LDA gives CaRhCoP2 (space group I-4m2, tetragonal) (remark: doubtful: it includes the strain energy of another functional's geometry) a formation energy per atom of -1.0 eV per atom.
PET-MAD-S 1.6 (machine-learned potential) predicts that MoVC (space group Cmmm, orthorhombic) (remark: without LO-TO splitting) has a top zone-centre optical mode of 733 cm⁻¹.
MACE-MPA-0 (machine-learned potential) gives Zr2InAl (space group I-4m2) a K_0 of 107 GPa.
N12 gives MgCd3Hg2S6 (space group P3m1, trigonal) a stiffness matrix element C13 of 41.29 GPa, a stiffness matrix element C33 of 92.91 GPa, a stiffness matrix element C44 of 16.44 GPa, a polycrystalline Poisson's ratio ν (Hill average) of 0.355, a polycrystalline longitudinal elastic wave velocity v_l of 3.941 km s⁻¹ and an isotropic aggregate V_S of 1.869 km s⁻¹.
PBEsol predicts that RbNiBiF6 (space group P3, trigonal) has a stiffness matrix element C44 of 12.49 GPa, a maximum local spin moment of 1.661 Bohr magnetons, a polycrystalline Poisson's ratio ν (Hill average) of 0.253, a polycrystalline longitudinal elastic wave velocity v_l of 2.634 km s⁻¹, an isotropic aggregate V_S of 1.515 km s⁻¹ and a Debye characteristic temperature from elastic data of 191.8 K.
MVS gives Al5NP4 (space group R3m, rhombohedral) an orientationally averaged effective hole mass (harmonic average) of 0.446 m_0.
PBEsol gives Ti3C (space group R-3c, rhombohedral) (on the lattice of Ti3O) a wavenumber of the lowest-lying optical phonon at the Brillouin zone centre (negative if imaginary) of 67.10 cm⁻¹.
HISS predicts that Pb2SnSiAs4 (space group I-4, tetragonal) has an atomic volume of 27 Å^3/atom.